{"formula": "α-quartz SiO2", "case": "Al_Si–F_i, charge -1, spin 1/2, about C1 symmetry, nucleus: Si with 4 O at 1.63 to 1.70 Å and 1 F at 1.75 Å, 1.7 Å from the atom with the most spin", "xc": "PBEsol on HSE06 geometries", "net spin on the atom (in its Voronoi cell) [electrons]": -0.010}
{"formula": "4H-SiC", "case": "O_C–Vac_Si, 4H polytype, charge +1, spin 3/2, on the hexagonal site of C and the quasi-cubic site of Si, about Cs symmetry, nucleus: Si with 4 C at 1.84 to 1.89 Å, 1.84 Å from the atom with the most spin, mean of 3 alike", "xc": "PBEsol on HSE06 geometries", "remark": "a state with opposed spins is lower; not HSE06's ground state", "net spin on the atom (in its Voronoi cell) [electrons]": 0.013}
{"formula": "c-Si", "case": "Cd_Si center, charge -1, spin 1/2, about Cs symmetry, nucleus: Si with 3 Si at 2.32 to 2.33 Å and 1 Cd at 2.61 Å, with the most spin", "xc": "hybrid DFT (HSE06)", "remark": "sensitive to the k-mesh", "net spin on the atom (in its Voronoi cell) [electrons]": 0.349, "net s spin on the atom (in its PAW sphere) [electrons]": 0.016, "net p spin on the atom (in its PAW sphere) [electrons]": 0.136, "net d spin on the atom (in its PAW sphere) [electrons]": 0.001}
{"formula": "monoclinic HfO2", "case": "N_O–N_O, charge -1, spin 1/2, on the O site with 4 Hf at a mean 2.20 Å and the O site with 4 Hf at a mean 2.20 Å, about Ci symmetry, nucleus: Hf with 5 O at 2.05 to 2.26 Å and 2 N at 2.11 to 2.25 Å, 2.11 Å from the atom with the most spin, mean of 2 alike", "xc": "r²SCAN on HSE06 geometries", "remark": "this charge is never the stable one", "net spin on the atom (in its Voronoi cell) [electrons]": 0.003}
{"formula": "Si2N2O", "sg": "Cmc21", "case": "Ge on Si's site, charge -1, spin 1/2, about C1 symmetry, nucleus: Si with 1 O at 1.63 Å and 3 N at 1.69 to 1.74 Å, 3.1 Å from the atom with the most spin", "xc": "hybrid DFT (HSE06)", "remark": "this charge is never the stable one", "net spin on the atom (in its Voronoi cell) [electrons]": 0.008, "net s spin on the atom (in its PAW sphere) [electrons]": 0.001, "net p spin on the atom (in its PAW sphere) [electrons]": 0.003, "net d spin on the atom (in its PAW sphere) [electrons]": 0.002}
{"formula": "β-Si3N4", "case": "O_N–P_Si, charge -1, spin 1/2, on the N site with 3 Si at a mean 1.73 Å, about C1 symmetry, nucleus: Si with 4 N at 1.73 to 1.75 Å, 2.88 Å from the atom with the most spin", "xc": "DD-PBE0 on HSE06 geometries", "remark": "this charge is never the stable one", "net spin on the atom (in its Voronoi cell) [electrons]": 0.016}